Calculated properties

| Formula | System | Method | Remark | Relative energy of the initial state (zero: separated neutral dangling bond and H₂O gas molecule) [eV] |
|---|---|---|---|---|
| threefold-coordinated Si with two C and one N neighbours and an unpaired dangling bond, near the nitrided SiO₂/4H-SiC(112̄0) interface | 0.6 Å into the 4H-SiC from interface 1, total charge 0, reaction: Si• + H2O → Si-OH + H | RPBE | one path at one site in one model; the bonds that change differ from those named; the reactants have a lower arrangement; not checked against measurements | 0.43 |